First-principles data

TiPd4Al in C2/m; r2SCAN; distance between the nearest palladium and aluminum atoms: 2.56 Å; distance between the nearest titanium and palladium atoms: 2.61 Å
La4PtAg3 in P4/mmm; r2SCAN (remark: metallic, and in good metals electrons carry most of the heat); ratio of bulk to shear moduli (K/G): 3.84; longitudinal sound velocity v_L: 3.16 km s⁻¹; S-wave velocity V_S: 1.39 km s⁻¹; Debye-averaged speed of sound: 1.57 km s⁻¹; Debye temperature θ_D: 156 K; amorphous limit of the lattice thermal conductivity: 0.37 W/mK